{"formula": "4H-CSi", "case": "P–vacancy complex (P_C–V_Si), 4H polytype, charge -3, C3v symmetry, atom: the defect's P, with 3 Si as neighbours", "xc": "HSE06 at r2SCAN's lattice", "single-atom (Einstein) wavenumber (stiffest axis, with all other atoms held) [cm-1]": 422}